PBEsol gives Si: the Si(001) surface with 3 P and 3 H added, and 2 Si removed, structure bd3f89 an energy from the start of -3.21 eV.